Calculated properties

## the reactant complex of the gas-phase protolysis BCl3 + (CH3)2NNH2 → BCl2NHN(CH3)2 + HCl, singlet
ωB97M-V//ωB97X-D3(BJ) results
remark: not checked against measurements
ΔH_298 with respect to the isolated reactants: -119.6 kJ/mol

## intermediate in the gas-phase exchange of ligands between ZrF4 and Al(CH3)3 to give Zr(CH3)F3 and Al(CH3)2F, singlet, with both the old and the new bonds
r2SCAN-D4//ωB97X-D3(BJ) results
remark: not checked against measurements
ΔH_298 with respect to the isolated reactants: -94.1 kJ/mol

## reactant complex of the gas-phase protolysis Cu(iPr-amd) + CH3OH → Cu(CH3O) + HiPr-amd, singlet; HiPr-amd: N,N'-diisopropylacetamidine, iPr-amd: N,N'-diisopropylacetamidinate
PW6B95-D3(BJ)//ωB97X-D3(BJ) results
remark: not checked against measurements
ΔH_298 with respect to the isolated reactants: -81.1 kJ/mol

## the reactant complex of the gas-phase insertion CuCl + SiH2 → Cu(SiH2Cl), singlet
r2SCAN-D4//ωB97X-D3(BJ) results
remark: not checked against measurements
ΔH_298 with respect to the isolated reactants: -241.1 kJ/mol

## the reactant complex of the gas-phase ligand exchange Co(CH2CHCH2)(CO)3 + Al(CH3)2Cl → CoCl(CO)3 + Al(CH2CHCH2)(CH3)2, singlet
PBE0-D3(BJ)//ωB97X-D3(BJ) results
remark: not checked against measurements
ΔH_298 with respect to the isolated reactants: -36.8 kJ/mol

## the reactant complex of the gas-phase ligand exchange Si(CH3)3(N(CH3)2) + Zn(C2H5)2 → Si(CH2CH3)(CH3)3 + Zn(N(CH3)2)(C2H5), singlet
PW6B95-D3(BJ)//ωB97X-D3(BJ) results
remark: not checked against measurements
ΔH_298 with respect to the isolated reactants: -35.9 kJ/mol

## gas-phase RuF5···Zn(C2H5)2 adduct formed prior to ligand exchange to Ru(C2H5)F4 and Zn(C2H5)F, quartet
PW6B95-D3(BJ)//ωB97X-D3(BJ) results
remark: not checked against measurements; spin-contaminated
ΔH_298 with respect to the isolated reactants: -190.9 kJ/mol

## gas-phase encounter complex of MoOCl4 and C6H5OH leading to MoO(OC6H5)Cl3 and HCl, singlet; second reactant: a molecular model of a phenolic hydroxyl; surface modeled: an oxidised carbon mask, or a resist
PBE0-D3(BJ)//ωB97X-D3(BJ) results
remark: not checked against measurements
ΔH_298 with respect to the isolated reactants: -46.4 kJ/mol